First-principles data

Calculations on the reaction MoO2Cl2(g) + 1/2 chd(g) → Mo(s) + 1/3 C6H6(g) + CO2(g) + 2 HCl(g) (chd: 1,3-cyclohexadiene) with RPBE//rev-vdW-DF2 (remark: this method missed its lab check, putting depositions too far uphill) yield a reaction energy from total electronic energies of 1.47 eV, a ΔG at 200 °C with each gas at 1 bar of 0.22 eV, a ΔG at 300 °C with each gas at 1 bar of 0.00 eV and a ΔG at 400 °C with each gas at 1 bar of -0.23 eV.

Calculations on the gas-phase reaction Hf(MeCp)2(CH3)2 + Si(OH)(NH2)3 → Hf(OSi(NH2)3)(MeCp)(CH3)2 + MeCpH (second reactant: a molecular model of a silanol on nitride; surface modeled: silicon nitride; MeCpH: 1-methylcyclopentadiene) with PBE0-D3(BJ)//ωB97X-D3(BJ) (remark: not checked against measurements; part of the path wasn't followed, so the barrier may be higher) yield an enthalpy of the singlet transition state relative to the separated reactants at 298 K of 50.1 kJ mol⁻¹.

With PBEsol, we obtain for Sc-substituted wurtzite AlN (45.8% cation-site substitution) (stress-free, one quasi-random Al26Sc22N48 cell) a piezoelectrically stiffened longitudinal sound velocity along the c axis of 7.70 km/s.

With r2SCAN, we obtain for a Ga atom (with a share of the trapped electrons; neighbours O at 1.92, 1.93, 1.95 and 2.02 Å; nearest metal Zn at 3.07 Å; 1.85 Å from the defect) at an O vacancy (charge 0; the missing O was bonded to 3 In and 1 Ga; nearest metals Ga at 1.8 Å, In at 2.0 Å, In at 2.3 Å, In at 2.6 Å and Ga at 3.6 Å) in amorphous InGaZnO4 (remark: a learned potential made the glass; it may ionize in a larger cell) an additional s electron count in the atom's sphere compared with its defect-free value of 0.07.

Calculations on Zr–O bond cleavage in the zirconium silicate cluster model Zr(OH)3–OSi(OH)3 by HF with H3O⁺ in aqueous solution (3 further explicit waters, etchant at 1 mol/L, its parts already together, a path on which the metal first binds the new group) with PBE0-D3(BJ)/SMD//B3LYP-D4 (remark: this method missed its lab check; includes the metal's uptake of water; the metal may hold too few waters; forms with a further bridge, which can be much lower, were left out) yield a ΔG(separated reactants → product complex) at 25 °C of -68.6 kJ mol⁻¹.

With transition-state theory on HSE06-D3(BJ)//r²SCAN+rVV10, we obtain for the reaction OH* + AcOH → OAc* + H2O (AcOH = acetic acid) on hydroxylated monoclinic ZrO2(-111), with 4.5 bridging OH per nm² (1.33 nm² cell, gas at 10 Pa) (remark: r2SCAN+rVV10 missed its lab check on sticking probabilities; an upper limit; no saddle was found) a log10 of the reaction probability per surface collision at 250 °C of 0.0.

With r²SCAN+rVV10, we obtain for S_Mo in free-standing monolayer Janus 2H-MoSSe (remark: such values missed their lab check) a trap level E_t − E_v (1+/0) of 0.05 eV, a trap depth E_c − E_t (1+/0) of 1.62 eV, an ε(+1/0) vs. vacuum of -5.83 eV, a trap level E_t − E_v (0/1-) of 1.25 eV, a trap depth E_c − E_t (0/1-) of 0.42 eV and an ε(0/-1) vs. vacuum of -4.63 eV.

Calculations on CaMgPd (Pnma) (r2SCAN structure, axes b < a < c) with r²SCAN + SOC + Boltzmann transport with a constant mean free path (remark: the same calculation in r2SCAN missed its lab check) yield an ordinary Hall coefficient for B ∥ a and ω_cτ ≪ 1 at 295 K (R_H < 0 for electrons) of -1.86 ×10⁻¹⁰ m³/C, a low-field Hall coefficient R_0 for H ∥ b at T = 295 K of 0.090 ×10⁻¹⁰ m³/C, an ordinary part of the weak-field Hall coefficient at 295 K for H//c (R_H < 0 if electron-like) of -0.859 ×10⁻¹⁰ m³/C and a 295 K ordinary Hall coeff. (low field, avg. over directions, − for electrons, + for holes) of -0.878 ×10⁻¹⁰ m³/C.

Calculations on the Σ35 (513)[11-2] symmetric tilt grain boundary in bcc W with RPBE (remark: not checked against measurements) yield a work of separation (W_sep) of 4.30 J/m2.

Calculations on the F_Au defect in Au (Fm-3m) with PBEsol (remark: not checked against measurements) yield a formation energy relative to the most stable F site of 0.00 eV.

Calculations on tetrakis(dimethylamido)hafnium adsorbed on a full inhibitor layer of acetylacetone (enol) (bound by Hacac + OH* → C5H7O2* + H2O; 2.0 per nm²) on amorphous TiO2 with 4.1×10¹⁴ OH/cm² (1.46 nm² cell) with r²SCAN+rVV10 (remark: not checked against measurements; one patch of a glass that a learned potential made) yield a molecular E_ads, negative for exothermic adsorption of -1.22 eV.

Calculations on vacancy-mediated migration of W in Cu (Fm-3m) (on Cu's site, paired with a vacancy of Cu) with PBEsol on r²SCAN geometries (remark: the same calculation in r2SCAN missed its lab check on differences between solutes) yield an E_a for diffusion, equilibrium c_v of 2.33 eV and an activation energy of diffusion at a fixed vacancy concentration of 1.07 eV.